Computed values

aqueous cleavage of the Zn-O bond of Zn(OH)(H2O)2-OIn(OH)2(H2O) (a cluster model of an oxide of In, Ga, Zn or Sn, such as IGZO or ITO) by acid hydrolysis with H3O⁺, 3 further explicit waters, etchant at 1 mol/L, hydrolysis | ωB97M-V/SMD//B3LYP-D4 (remark: this method missed its lab check; includes the metal's uptake of water; the metal may hold too few waters; forms with a further bridge, which can be much lower, were left out) | ΔE$_{elec}$ of the product complex vs. separated reactants: -104.1 kJ mol⁻¹